formula & system & method & remark & σ$_{peak}$ (O K-edge absorption, 1st of 2 peaks) [Mb] & absolute height of the 2nd of 2 peaks in the oxygen K-edge absorption spectrum [Mb] \\
\hline
amorphous InGaZnO4 & O atom (neighbours Ga at 1.89 Å (which has 4 O), In at 2.12 Å (6 O), Zn at 2.17 Å (4 O), In at 2.19 Å (5 O); 2.78 Å from the defect) at an O vacancy (charge 0; the missing O was bonded to 1 In, 1 Ga and 2 Zn; nearest metals In at 1.7 Å, Zn at 1.9 Å, Zn at 2.1 Å, Ga at 2.6 Å and In at 3.3 Å), 1 eV broadening, energy scale calibrated to ZnO's measured peak & LAK with a full core hole on r²SCAN geometries & not checked against measurements; a learned potential made the glass & 1.26 & 0.69 \\